First-principles data

Crystal, Case, Functional, Remark, Surface stress f along the 7.23 Å cell axis (f > 0 for tension) [N/m], "Surface stress ⊥ 7.23 Å cell edge (+ tensile, − compressive) [N/m]", Surface shear stress magnitude along the 7.23 Å cell vector [N/m]
freestanding nanosheet of polar Pmn2_1-phase HfO2 with (110) faces and 5 cation layers, "reference cell for hkl: 3.4 × 5.1 × 3.8 Å, adsorbate loading per face: 4 H2O per 47 Å²", r²SCAN+rVV10, not checked against measurements, -0.22, -0.57, 0.33